When intermetallic NaAu4In4 (I4/m, tetragonal) is calculated with DFT (r2SCAN), the enthalpy of formation is -0.2 eV/atom. We ran r2SCAN+rVV10 on KSiClO3 (R3m, rhombohedral) and found that its enthalpy of formation is -2.2 eV/atom.